Q: What does r2SCAN meta-GGA give for melt-quenched amorphous iron-cobalt-silicon-boron (60 at.% Fe, 20 at.% Co, 6 at.% Si and 14 at.% B) (remark: a learned potential made the glass)?
A: The mass density is 7.461 g/cm^3, the average CN is 12.3, the bond length averaged over all bonds is 2.490 Å and the energy of formation is -0.00970 eV per atom.